At the GGA-PBEsol level, S substituted for Si at the (101) twin boundary in TiSi2 (C54 structure) (solute loading 1.24 atoms nm⁻², a the shortest axis, c the longest) (remark: not checked against measurements; the solute's site lies off the boundary plane) shows a segregation energy from the same sort of site in bulk TiSi2 (negative if bound) at the most stable site of 0.15 eV.